Simulation summary

monoclinic Hf5C2N3 (C2/m, No. 12)
functional: LDA
density of states within about 0.2 eV of the Fermi level: 0.219 states/eV per atom

tetragonal ordered Hf0.5Zr0.5O2 (P-4m2, No. 115)
functional: r²SCAN
theoretical band gap: 4.9 eV

cubic double perovskite Sr2GaSbO6
functional: GLLB-SC
mean electron mass: 0.25 m_e

hcp Ru (P63/mmc)
functional: r²SCAN
remark: doubtful
density of states within about 0.2 eV of the Fermi level: 0.762 states/eV per atom

monoclinic ordered Si0.5Ge2.5N4 (Pm, No. 6), under biaxial strain of +1.6% in the (001) plane
functional: HSE06@PBE
theoretical band gap: 3.8 eV

BSb, 2D form, +2% in-plane biaxial strain
functional: LDA
lowest optical phonon at the zone centre (negative if imaginary): 138.5 cm⁻¹

monoclinic Hf2Nb2CN3 (Pm, No. 6), under biaxial strain of -0.75% in the (001) plane
functional: LDA
theoretical band gap: 0.0 eV

trigonal Co6Ag (P-3m1, No. 164)
functional: EAM (force field)
shear modulus (Hill average): 54.57 GPa
Young's modulus (Hill average): 147.3 GPa
elastic constant C11: 230.8 GPa
elastic constant C12: 139.3 GPa
elastic constant C13: 110.3 GPa
elastic constant C33: 289.3 GPa